DFT results

* monoclinic HfO2 (space group P21/c), neutral Hf vacancy, 24-atom cell: DFT (PBE) (remark: doubtful: the moment doesn't fit the electron count, so bands are partly filled on this k-mesh) total spin magnetic moment of the cell 2.136 μB, highest spin moment of any atom 0.676 μB
* Ge2SiN4 (space group Pm), O substituting for N (site 1 of 8), 1 in 16: PBE+D3(BJ) total spin magnetic moment of the cell 0.958 μB, highest spin moment of any atom 0.735 μB
* orthorhombic YAl2N3 (space group Cmc21), substitutional Zn on the Al site (Zn_Al), 12.5% Zn doping: DFT (PBEsol) (remark: doubtful: the moment doesn't fit the electron count, so bands are partly filled on this k-mesh) total spin magnetic moment of the cell 0.789 μB, highest spin moment of any atom 0.136 μB
* trigonal InAlN2 (space group P3m1), substitutional C on the N site (C_N) (site 5 of 6), 16.7% C doping: PBE+D3(BJ) (remark: doubtful) total spin magnetic moment of the cell 0.211 μB, highest spin moment of any atom 0.099 μB
* TaW5Mo2 (space group Pm), Fe substituting for W (next to 2 Mo and 6 W), 1 in 20: r2SCAN meta-GGA (remark: doubtful) total spin magnetic moment of the cell 2.703 μB
* β-cristobalite SiO2 (space group I-42d), Al substituting for Si, under +1% of biaxial strain in the (001) plane, 1 in 8: DFT-LDA total spin magnetic moment of the cell 1 μB, highest spin moment of any atom 0.127 μB
* monoclinic GeSi5N8 (space group Pm), neutral vacancy on the N sublattice (V_N) (site 1 of 8), cell size N_atoms = 28: DFT (PBEsol) total spin magnetic moment of the cell 1 μB, highest spin moment of any atom 0.064 μB
* tetragonal strontium hydride bromide (SrHBr) (space group P4/nmm), substitutional S on the Br site (S_Br), site fraction 1/16: RPBE total spin magnetic moment of the cell 1 μB, highest spin moment of any atom 0.594 μB
* rhombohedral Ti2Pt2GeSi (space group R3m), neutral Ti on the Pt site (Ti_Pt) (next to 1 Ge, 3 Si and 4 Ti), cell size N_atoms = 24: DFT (PBE) total spin magnetic moment of the cell 4 μB, highest spin moment of any atom 1.003 μB
* orthorhombic TaNbO5 (space group Immm), substitutional Hf on the Nb site (Hf_Nb), site fraction 1/4: DFT (PBE) (remark: doubtful) total spin magnetic moment of the cell 0.374 μB, highest spin moment of any atom 0.041 μB
* tetragonal MgZn2O3 (space group I-4m2), substitutional Fe on the Zn site (Fe_Zn), biaxial ε∥ = -2.4% on (001), doping level 1/18: DFT (PBEsol) (remark: doubtful: the moment doesn't fit the electron count, so bands are partly filled on this k-mesh) total spin magnetic moment of the cell 4.383 μB, highest spin moment of any atom 3.315 μB
* tetragonal GeC3 (space group P-4m2), neutral vacancy on the C sublattice (V_C) (next to 2 C), cell size N_atoms = 32: DFT (PBEsol) (remark: doubtful) total spin magnetic moment of the cell 0.449 μB, highest spin moment of any atom 0.051 μB
* trigonal Zn2SSe (space group P3m1), neutral vacancy on the Zn sublattice (V_Zn) (site 6 of 6), cell size N_atoms = 36: DFT (PBE) (remark: doubtful: the moment doesn't fit the electron count, so bands are partly filled on this k-mesh) total spin magnetic moment of the cell 0.690 μB, highest spin moment of any atom 0.058 μB
* tetragonal zinc orthosilicate (Zn2SiO4) (space group I-42d), substitutional Sb on the Si site (Sb_Si), site fraction 1/4: DFT (PBEsol) (remark: doubtful) total spin magnetic moment of the cell 0.409 μB, highest spin moment of any atom 0.065 μB
* ScInN2 (space group P4/nmm), neutral N vacancy (next to 1 In and 5 Sc), 32-atom cell: DFT (PBE) (remark: doubtful) total spin magnetic moment of the cell 0.000 μB, highest spin moment of any atom 0.000 μB
* monoclinic InGaAl2O6 (space group Cm), neutral vacancy on the Al sublattice (V_Al) (6-fold site), cell size N_atoms = 30: PBEsol+D3(BJ) total spin magnetic moment of the cell 3 μB, highest spin moment of any atom 0.621 μB
* trigonal trimagnesium diphosphide (Mg3P2) (space group P-3m1), neutral vacancy on the Mg sublattice (V_Mg) (6-fold site), cell size N_atoms = 30: MS2 (remark: doubtful: the moment doesn't fit the electron count, so bands are partly filled on this k-mesh) total spin magnetic moment of the cell 0.956 μB, highest spin moment of any atom 0.045 μB
* C, B substituting for C in a sheet, under +2% of biaxial strain in its plane, 12.5% B: r2SCAN meta-GGA (remark: doubtful) total spin magnetic moment of the cell 0.167 μB, highest spin moment of any atom 0.043 μB
* rhombohedral Rb2O6IBr (space group R3m), neutral I self-interstitial (I_i), cell size N_atoms = 30: r²SCAN+rVV10 (remark: doubtful) total spin magnetic moment of the cell 0.500 μB, highest spin moment of any atom 0.086 μB
* trigonal ScAlN2 (space group P3m1), substitutional Ge on the N site (Ge_N) (next to 3 Al and 1 Sc), site fraction 1/18: SCAN total spin magnetic moment of the cell 1 μB, highest spin moment of any atom 0.290 μB
* tetragonal HfZr3O8 (space group I-42m), substitutional F on the O site (F_O) (next to 1 Hf and 1 Zr), site fraction 1/16: DFT (PBE) (remark: doubtful: the moment doesn't fit the electron count, so bands are partly filled on this k-mesh) total spin magnetic moment of the cell 0.556 μB, highest spin moment of any atom 0.086 μB
* trigonal GaAl2P2As (space group P3m1), neutral Cu interstitial defect (Cu_i), cell size N_atoms = 24: PBE+D3(BJ) (remark: doubtful) total spin magnetic moment of the cell 0.188 μB, highest spin moment of any atom 0.031 μB
* SbSeI (space group Pnma), Te substituting for I, 1 in 8: r2SCAN meta-GGA total spin magnetic moment of the cell 1 μB, highest spin moment of any atom 0.393 μB
* rhombohedral SrCa4S5 (space group R-3m), substitutional As on the S site (As_S) (site 2 of 3), site fraction 1/15: DFT (PBEsol) total spin magnetic moment of the cell 1 μB, highest spin moment of any atom 0.232 μB
* antifluorite dipotassium telluride, substitutional Sb on the Te site (Sb_Te), site fraction 1/8: DFT-LDA (remark: doubtful) total spin magnetic moment of the cell 1 μB
* monoclinic titanium(IV) bromide (TiBr4) (space group C2/c), substitutional S on the Br site (S_Br) (1-fold site), 4.17% S doping: DFT-LDA total spin magnetic moment of the cell 1 μB, highest spin moment of any atom 0.328 μB
* Li2Se (space group Immm), neutral F interstitial, under +0.5% of biaxial strain in the (110) plane, 24-atom cell: DFT (PBE) total spin magnetic moment of the cell 1 μB, highest spin moment of any atom 0.389 μB
* trigonal Hf3SSe5 (space group P3m1), neutral vacancy on the Se sublattice (V_Se) (site 4 of 5), cell size N_atoms = 36: r²SCAN+rVV10 (remark: doubtful: the moment doesn't fit the electron count, so bands are partly filled on this k-mesh) total spin magnetic moment of the cell 1.762 μB, highest spin moment of any atom 0.171 μB
* monoclinic Ta3NbO10 (space group Pm), substitutional F on the O site (F_O) (site 8 of 10), 10% F doping: vdW-DF-cx (remark: doubtful) total spin magnetic moment of the cell 0.428 μB, highest spin moment of any atom 0.320 μB
* GaAl5N6 (space group Cm), neutral N vacancy (site 4 of 6), 24-atom cell: SCAN (remark: doubtful) total spin magnetic moment of the cell 0.125 μB, highest spin moment of any atom 0.036 μB
* rhombohedral ReAg2Cl6 (space group R-3), substitutional Cd on the Ag site (Cd_Ag), 12.5% Cd doping: rev-vdW-DF2 total spin magnetic moment of the cell 11 μB, highest spin moment of any atom 2.103 μB
* CuAu-ordered InGaSb2 (space group P-4m2), neutral vacancy on the In sublattice (V_In), cell size N_atoms = 32: DFT-LDA (remark: doubtful) total spin magnetic moment of the cell 0.346 μB, highest spin moment of any atom 0.040 μB